DFT results

With HSE06, we obtain for HfFe5S6 (space group P-31m) (remark: not the ground state; doubtful: the cell and its end members may not have kept one structure) an E_mix (ref. HfS and FeS, both P63/mmc) of -260.4 meV/atom.